Calculated properties

We ran HSE06 on Ti2MoAl5 (space group No. 47) and found that its lowest optical phonon at the zone centre (negative if imaginary) is 162.5 cm⁻¹.